Q: What does r2SCAN with HSE06 band edges give for Mo on V's site in tetragonal zircon BiVO4 in I41/amd (remark: further charges may be stable)?
A: The emission FWHM at 300 K for hole capture in charge state 0 is 0.72 eV.

Task: estimate the HSE06 result for huntite-type YGa3(BO3)4(01-12) surface (outermost layer O, subsurface GaBO (out of YGaB2O2), O and O, from the bulk band edges).
Answer: electron affinity χ 1.78 eV

Q: What does r²SCAN give for the (010) surface of ZrRhZn in Cmcm (ending in half a plane of Zn over Rh)?
A: The direction-averaged surface stress (tensile positive) is 1.6 N/m.

Q: What does r2SCAN with HSE06 band edges give for a S-on-F substitution (S_F) in sodium scandium fluoride Na3ScF6 in P2_1/c (Wyckoff 4e, x = 0.25, y = 0.71, z = 0.42) (remark: further charges may be stable)?
A: The (+3/+1) defect level above the top of the valence band is 2.91 eV, the (+3/+1) defect level below the bottom of the conduction band is 6.42 eV, the (+1/0) defect level above the top of the valence band is 3.84 eV, the (+1/0) defect level below the bottom of the conduction band is 5.49 eV, the (0/-1) defect level above the top of the valence band is 4.97 eV and the (0/-1) defect level below the bottom of the conduction band is 4.36 eV.

Q: What does HSE06 give for the complex formed by a W-on-In substitution and a Li-on-Zn substitution (W_In–Li_Zn) in indium gallium zinc oxide InGaZnO4 in P2/m (ordered alloy)?
A: The (+2/+1) defect level above the top of the valence band is 2.33 eV, the (+2/+1) defect level below the bottom of the conduction band is 0.65 eV, the (+1/0) defect level above the top of the valence band is 2.97 eV and the (+1/0) defect level below the bottom of the conduction band is 0.01 eV.

Task: estimate the r2SCAN with HSE06 band edges result for O on N's site in InGa3N4 in P-43m.
Answer: (+1/0) defect level above the top of the valence band 2.13 eV and (+1/0) defect level below the bottom of the conduction band 0.02 eV

Task: estimate the r2SCAN+U result for a neutral vacant Sb site (Va_Sb) in VSb2O5 in Pnma (Sb-rich).
Answer: change in net magnetisation 1 Bohr magnetons

Q: What does r2SCAN with HSE06 band edges give for H in an interstitial position (H_i) in marcasite-type RuTe2 (defect formation energy minimized over growth conditions)?
A: The formation energy (EF = Eg/2) is 1.70 eV.

Q: What does HSE06 give for the complex formed by a vacant Zr site and a Ti-on-Zr substitution (Vac_Zr–Ti_Zr) in monoclinic ZrO2 in P2_1/c (remark: the host may rearrange around Ti_Zr–v_Zr(0); Ti_Zr–v_Zr can rearrange into a lower defect)?
A: The metastable (0/-1) defect level above the top of the valence band is 1.98 eV and the metastable (0/-1) defect level below the bottom of the conduction band is 3.22 eV.

Q: What does r²SCAN give for the (001) surface of thorium rhodium boride ThRh4B4 in P4_2/nmc (outermost layer a half layer of Th, subsurface Rh2B2)?
A: The direction-averaged surface stress (tensile positive) is 2.1 N/m.

Task: estimate the r2SCAN+rVV10 result for AgInTeSe(110) surface in Cc (outermost layer Se, subsurface In, Se and In, from the bulk band edges).
Answer: electron affinity χ 5.13 eV

Q: What does r2SCAN+rVV10 give for chalcopyrite AgInTe2(101) surface (outermost layer Te, subsurface In, Te and In, from the bulk band edges)?
A: The E_vac − E_VBM is 5.20 eV.